Au_Si-F_i in Si (charge +1, spin 1/2, about Cs symmetry, nucleus: Si with 3 Si at 2.34 Å and 1 Au at 2.46 Å, with the most spin) was studied in HSE06 (remark: the isotropic part lacks core polarization), where its principal ²⁹Si hyperfine value (smallest in size) equals -53.2 MHz, its principal ²⁹Si hyperfine value (middle in size) equals -53.7 MHz and its principal ²⁹Si hyperfine value (largest in size) equals -167 MHz.